DFT results

| Compound | Symmetry | Case | Functional | Result |
|---|---|---|---|---|
| Gd-Ti-Fe compound GdTi4Fe5 | P4/m, no. 83 | (001) surface | DFT-r2SCAN | surface formation energy 1.8 J m⁻² |
| nickel indium oxide NiIn2O5 | Pnma, no. 62 | - | r2SCAN+U | ρ 6.87 g/cc; decomposition energy (negative if stable) 130 meV per atom |
| Ge3As6S | C2/m, no. 12 | - | r2SCAN+rVV10 | ΔHf -0.1 eV atom⁻¹ |
| InMo3S3 | P63/m | (31-40) surface | r2SCAN+rVV10 | surface formation energy 0.3 J m⁻² |